First-principles data

SiH₂Br(a) → SiH₂(a) + Br(a) on the Si-terminated (112) face of the tetragonal polymorph of WSi₂ by r²SCAN+rVV10//rev-vdW-DF2 (remark: not checked against measurements) → energy change of the surface reaction, each species adsorbed on its own -0.65 eV
otherwise adsorbate-free Al₀.₅Ga₀.₅As(110) surface, reaction CH3* + H* → CH4(g) (recombinative desorption) at two bonded surface atoms (Ga-CH3 and As-H), 1.36 nm² cell by RPBE//r²SCAN+rVV10 (remark: not checked against measurements; one random arrangement of the alloy) → ΔE_rxn (separated products) -0.70 eV, reaction energy to the adsorbed products, before desorption -0.56 eV, energy cost of desorbing the gaseous product from the surface -0.14 eV
Si₀.₅Ge₀.₅(100)-p(2×2) (bare surface, buckled dimers), reaction BCl3 → BCl2* + Cl*, 1.22 nm² cell by rev-vdW-DF2//r²SCAN+rVV10 (remark: not checked against measurements; one random arrangement of the alloy) → final-state energy with products adsorbed, relative to reactants at infinite separation -1.63 eV
amorphous SiO₂ functionalized with Si-CH₃ at 4.1 groups per nm², etch step (*O)2Si(CH3)2 + HF(g) → (*O)SiF(CH3)2 + *OH (HF breaking the Si-O back bond), at the Si that starts bonded to O at 1.64, O at 1.65, C at 1.84 and C at 1.85 Å, whose 1.65 Å bond breaks, 1.45 nm² cell by HSE06-D3(BJ)//r²SCAN+rVV10 with a CCSD(T) cluster correction (remark: not checked against measurements; may include the release of crowding strain; one patch of a glass that a learned potential made; one site of one small amorphous model) → product energy minus the sum of the isolated reactant energies -0.22 eV
MoNI₂* → MoI₂* + N* on the Mo/N-terminated β-Mo₂N(001) surface by RPBE//rev-vdW-DF2 (remark: this method puts whole depositions too far uphill; the program warned about an electronic state) → energy change of the surface reaction, each species adsorbed on its own -0.01 eV
surface reaction AlBrCl₂* → AlBrCl* + Cl* on the Al-terminated γ-TiAl(110) surface by RPBE//rev-vdW-DF2 (remark: this method puts whole depositions too far uphill) → energy change of the surface reaction, each species adsorbed on its own 0.10 eV
the reaction Ru(CH2CHCH2)2* + H* → Ru(CH2CHCH2)* + CH3CHCH2* on Ru(0001) by RPBE//rev-vdW-DF2 (remark: this method puts whole depositions too far uphill) → energy change of the surface reaction, each species adsorbed on its own -0.45 eV
glassy As₂Se₃, reaction As-Se + H2O → As-OH + H-Se of one molecule with one As-Se bond, at one 2.52 Å bond picked for a low transition state, with the attacked As bonded to 3 Se, and the leaving Se to 2 As at an angle of 87° to the bond by rev-vdW-DF2 on r²SCAN+rVV10 geometries (remark: the same calculation in r2SCAN+rVV10 missed its lab check on reaction energies; a learned potential made the glass; includes a lasting rearrangement of the glass) → energy change on reaction, starting from the free gas and the gas-free glass (negative when favoured) 0.31 eV
reaction MeCpH* → (MeCp)* + H* on Pt(111), MeCpH: 1-methylcyclopentadiene by optB88-vdW//rev-vdW-DF2 (remark: not checked against measurements) → energy change of the surface reaction, each species adsorbed on its own -0.04 eV
surface reaction BF_ads + H_ads → HF_ads + B_ads on Mo(110) by r²SCAN+rVV10//rev-vdW-DF2 (remark: not checked against measurements) → energy change of the surface reaction, each species adsorbed on its own 2.07 eV
hydrogenated silicon-rich silicon nitride (SRN, a-SiN:H, H atomic fraction 13%) represented by Si₅₂N₅₆H₁₆, reaction Si-H + HF → Si-F + H2 of one molecule with one Si-H bond, at one 1.48 Å bond picked as typical, with the attacked Si bonded to 1 H, 2 N and 1 Si, and the leaving H to 1 Si by rev-vdW-DF2 on r²SCAN+rVV10 geometries (remark: the same calculation in r2SCAN+rVV10 missed its lab check on reaction energies; the glass is a bond-switching model) → energy change on reaction (starting from the free gas and the empty glass, by-product lost to the gas phase, negative if energetically favoured) -1.20 eV
glassy Si₂N₂O, reaction Si-N + H2 → Si-H + H-N of one molecule with one Si-N bond, at one 1.73 Å bond picked as typical, with the attacked Si bonded to 1 O and 3 N, and the leaving N to 3 Si at angles of 86° and 119° to the bond by rev-vdW-DF2 on r²SCAN+rVV10 geometries (remark: the same calculation in r2SCAN+rVV10 missed its lab check on reaction energies; a learned potential made the glass; the attacked bond doesn't fully break) → energy change on reaction, starting from the free gas and the gas-free glass (negative when favoured) 1.60 eV
the reaction SiN(CH3)2* + H* → HN(CH3)2* + Si* on Si-terminated Mo3Si(110) by r²SCAN+rVV10//rev-vdW-DF2 (remark: not checked against measurements) → energy change of the surface reaction, each species adsorbed on its own -0.34 eV
H-terminated Si(111) (one H per surface Si atom), etch step (*Si)GeH2(OH) → *SiH + GeH(OH)(g) (GeH(OH) leaving), 1.15 nm² cell by rev-vdW-DF2//r²SCAN+rVV10 (remark: r2SCAN+rVV10 missed its lab check on desorption) → reaction energy ΔE with the products at infinite separation 1.24 eV, energy required to desorb the volatile reaction product 0.32 eV
clean Si(001)-2×1, strained by −3.0% in its plane, reaction Ga (second layer) + Si (top layer) → Ga (top layer) + Si (second layer) (direct exchange between the top two layers; the two bonded atoms swap places directly, with no adatom or vacancy to help), 2.22 nm² cell by HSE06-D3(BJ)//r²SCAN+rVV10 (remark: not checked against measurements; its electronic state is in doubt) → reaction energy -0.53 eV, energy of reaction to the product, lowest-energy site found -0.72 eV
reaction Ni(tmeda)(C2H5)Cl* + H* → Ni(tmeda)Cl* + C2H6* on Al/Ni-terminated NiAl(110), tmeda: tetramethylethylenediamine by RPBE//rev-vdW-DF2 (remark: this method puts whole depositions too far uphill) → energy change of the surface reaction, each species adsorbed on its own -1.44 eV
H-transfer step from adsorbed CH₂CH(CH)O to the Ir(211) surface, CH₂CH(CH)O* → CHCH(CH)O* + H* by optB88-vdW//rev-vdW-DF2 (remark: not checked against measurements) → energy change of the surface reaction, each species adsorbed on its own -0.33 eV
the reaction CCCCC* → CCCC* + C* on Si-terminated PtSi(011) (axes b < a < c) by optB88-vdW//rev-vdW-DF2 (remark: not checked against measurements) → energy change of the surface reaction, each species adsorbed on its own 0.96 eV
amorphous HfO₂ with 6.7 OH/nm², reaction O-[C8H11O2Si]* + Hf(NMe2)4 → O-Hf(NMe2)3* + [C8H11O2Si]NMe2* (Hf(NMe2)4 = tetrakis(dimethylamido)hafnium) at a full inhibitor layer of trimethoxy(phenyl)silane (bound by SiPh(OMe)3 + H* → SiC8H11O2* + CH4O; 2.5 per nm²), less one molecule per cell,, 1.19 nm² cell by ωB97M-V//r²SCAN+rVV10 (remark: not checked against measurements; one patch of a glass that a learned potential made; the reference layer relaxed to a lower form) → final-state energy with products adsorbed, relative to reactants at infinite separation -0.26 eV
phosphosilicate glass with one P to eight Si (modelled as Si32P4O74), reaction P-O + H2 → P-H + H-O of one molecule with one P-O bond, at one 1.55 Å bond picked for a low transition state, with the attacked P bonded to 4 O, and the leaving O to 1 P and 1 Si at an angle of 147° to the bond by rev-vdW-DF2 on r²SCAN+rVV10 geometries (remark: the same calculation in r2SCAN+rVV10 missed its lab check on reaction energies; the glass is a bond-switching model) → energy change on reaction, starting from the free gas and the gas-free glass (negative when favoured) 0.64 eV
amorphous AlN, reaction Al-N + H2O → Al-OH + H-N of one molecule with one Al-N bond, at one 1.86 Å bond picked for a low transition state, with the attacked Al bonded to 4 N, and the leaving N to 4 Al at angles of 86°, 107° and 162° to the bond by r²SCAN on r²SCAN+rVV10 geometries (remark: the same calculation in r2SCAN+rVV10 missed its lab check on reaction energies; a learned potential made the glass; other bonds change too; the search is unsure in glasses with a metal; the molecule falls apart with no barrier; the attacked bond doesn't fully break) → energy change on reaction, starting from the free gas and the gas-free glass (negative when favoured) -1.36 eV
cyclo[C(CHCH₂)CHCHCHCH]* + * → cyclo[C(CHCH)CHCHCHCH]* + H* over Rh(111) by optB88-vdW//rev-vdW-DF2 (remark: not checked against measurements) → energy change of the surface reaction, each species adsorbed on its own 0.11 eV
O-transfer step from adsorbed WO₂Br₂ to the W(110) surface, WO₂Br₂* → WOBr₂* + O* by rev-vdW-DF2 (remark: this method puts whole depositions too far uphill; a bond is so stretched that an adsorbate may be little more than its pieces) → energy change of the surface reaction, each species adsorbed on its own -0.15 eV
bare TiN(100), reaction RuO4 → RuO3* + O* at a full inhibitor layer of bis(dimethylamino)dimethylsilane (bound by SiMe2(NMe2)2 → SiC4H12N* + C2H6N*; 1.1 per nm²), less one molecule per cell,, 1.78 nm² cell by optB88-vdW//r²SCAN+rVV10 (remark: not checked against measurements; its electronic state is in doubt; other bonds change too) → final-state energy with products adsorbed, relative to reactants at infinite separation -8.09 eV